DFT results

According to rev-vdW-DF2//r2SCAN+rVV10, the etch step (*O)2SiF2 + HF(g) → (*O)SiF3 + *OH (HF breaking the Si-O back bond; once the site has reacted with 1 HF) on α-cristobalite SiO2(101) with 4.9 NH2 per nm² (1.63 nm² cell) (remark: r2SCAN+rVV10 missed its lab check on barriers; the surface is metastable, as it has a lower form) has an activation barrier (from the adsorbed state) of 1.34 eV, a transition-state energy (relative to the separated reactants) of 0.75 eV and a reverse barrier of 0.85 eV.